Q: What does SevenNet-l3i5 (machine-learned potential) give for Mn3PtZn4 in Cmmm?
A: The wavenumber of the lowest-lying optical phonon at the Brillouin zone centre (negative if imaginary) is 57.88 cm^-1.